## lanthanum tantalate (space group Cmc21)
r2SCANh results
calculated widest gap in the density of states around EF: 4.763 eV
calculated HOMO-LUMO energy gap ΔEHL: 4.763 eV